Calculated properties

HSE06 predicts that the Al-Ti pair (AlZr–TiHf) in HZO (HfZrO4) in Pc, #7 (polar orthorhombic phase, Hf and Zr in alternate (001) planes, charge 0, spin 1/2, about C1 symmetry, nucleus: Ti with 7 O at 1.89 to 2.60 Å, part of the defect, 3.21 Å from the atom with the most spin) (remark: transition-metal guests' couplings missed their lab check; a lower, rearranged state exists) has a principal value of A(⁴⁷Ti) with the smallest magnitude of -0.03 MHz, an intermediate-magnitude principal value of the ⁴⁷Ti hyperfine tensor of 0.40 MHz, a principal value of A(⁴⁷Ti) with the largest magnitude of 0.41 MHz and a core-polarization (CP) term of the ⁴⁷Ti contact hyperfine interaction of -0.21 MHz.

HSE06 predicts that substitutional Tc on the Ti site (TcTi) in rutile (titanium dioxide) (charge 0, spin 3/2, about D2h symmetry, nucleus: Ti with 6 O at 1.93 to 2.00 Å, 3.57 Å from the atom with the most spin, mean of 4 alike) (remark: hardly checked against measurements for such a metal) has a principal value of A(⁴⁷Ti) with the smallest magnitude of -0.05 MHz, an intermediate-magnitude principal value of the ⁴⁷Ti hyperfine tensor of -0.17 MHz, a principal value of A(⁴⁷Ti) with the largest magnitude of -0.62 MHz and a core-polarization (CP) term of the ⁴⁷Ti contact hyperfine interaction of 0.25 MHz.